Computed values

r2SCAN run on ThCr2Si2-type KNi2Se2 [I4/mmm, #139] finished: E_f = -0.6 eV/atom
r²SCAN+rVV10 run on Li2MgHfS4 [I-4m2, #119] finished: E_f = -1.7 eV/atom
r2SCAN run on Cd4OS3 [P-43m, #215] finished: E_f = -0.9 eV/atom
HSE06 run on Ruddlesden-Popper Sr2TiO4 finished: E_f = -3.2 eV/atom [experiment: formation enthalpy -2287.4 kJ/mol (298 K)]
r²SCAN+U run on NaFe2Mo3O12 [P-1, #2] finished: E_f = -1.9 eV/atom
PBEsol run on Sc3SeS2 [P63/mmc, #194] finished: E_f = -1.9 eV/atom
r2SCAN run on TiW3P4 [Pm] finished: E_f = -0.6 eV/atom
r2SCAN run on Th5Ge4As [Immm, #71] finished: E_f = -1.1 eV/atom
r2SCAN run on Ba3Ga3TaSi2O14 [P321] finished: E_f = -2.9 eV/atom
r²SCAN+U run on olivine Mg2SiO4 finished: E_f = -3.2 eV/atom [experiment: formation enthalpy -2174 kJ/mol (298 K)]
r2SCAN run on Ba12Ir2Au5 [Pm, #6] finished: E_f = -0.5 eV/atom
r2SCAN run on L21 Co2VAl finished: E_f = -0.4 eV/atom
PBEsol run on MnP-type WP [Pnma] finished: E_f = -0.5 eV/atom
r²SCAN+rVV10 run on InAs3Se6 [P21/m, #11] finished: E_f = -0.2 eV/atom
r²SCAN+rVV10 run on La4Sb2I3 [P-3m1, #164] finished: E_f = -1.5 eV/atom
r²SCAN+U run on Sr3MnTi2O9 [P-3m1, #164] finished: E_f = -3.2 eV/atom
HSE06 run on Cd2ZnTe3 [Imm2, #44] finished: E_f = -0.6 eV/atom
r2SCAN run on ZnTi6N4 [Cmcm, #63] finished: E_f = -1.5 eV/atom
r2SCAN run on LaPr3PdCu3 [Pmm2, #25] finished: E_f = -0.3 eV/atom
r2SCAN run on CuGaTeS [I212121] finished: E_f = -0.5 eV/atom
HSE06 run on MgCdGe2P4 [I-4, #82] finished: E_f = -0.3 eV/atom
r²SCAN+D4 run on Y2SiCl2 [R-3m, #166] finished: E_f = -1.9 eV/atom
r2SCAN run on TbCdGa [P-62m, #189] finished: E_f = -0.6 eV/atom
r2SCAN run on La2Cu2Cd [Cmmm, #65] finished: E_f = -0.3 eV/atom